- Ba5Ti4MoO15 (Cmmm): r2SCAN+U mean Bader atomic volume of barium 20.4 Å^3, mean Bader atomic volume of titanium 7.0 Å^3, mean Bader atomic volume of molybdenum 10.2 Å^3, mean Bader atomic volume of oxygen 12.2 Å^3
- Ca3Au4In7 (C2/m): r²SCAN mean Bader atomic volume of calcium 15.0 Å^3, mean Bader atomic volume of gold 29.7 Å^3, mean Bader atomic volume of indium 23.9 Å^3
- C7H18Br2N4OPdS (P-1): r2SCAN+rVV10 mean Bader atomic volume of nitrogen 12.3 Å^3, mean Bader atomic volume of hydrogen 5.5 Å^3, mean Bader atomic volume of palladium 20.0 Å^3, mean Bader atomic volume of carbon 9.1 Å^3, mean Bader atomic volume of oxygen 17.0 Å^3, mean Bader atomic volume of sulfur 16.5 Å^3
- ThSe2I2 (P-1): r2SCAN+rVV10 mean Bader atomic volume of thorium 21.8 Å^3, mean Bader atomic volume of selenium 33.7 Å^3, mean Bader atomic volume of iodine 47.3 Å^3